First-principles data

| formula | system | functional | remark | shift of the vacuum level by the adsorbate (relative to the adsorbate-free surface) [eV] |
|---|---|---|---|---|
| hydroxylated α-Al₂O₃(0001) surface with 15.3 bridging OH groups per nm² | adsorbed product of the step O-H* + O-SiH(NMe2)2* → (O)2SiH(NMe2)* + HNMe2 (earlier: SiH(NMe2)3 binds at O-H and loses NMe2 as HNMe2), coverage 0.73 per nm² | r²SCAN on r²SCAN+rVV10 geometries | the product may have lower forms | 0.24 |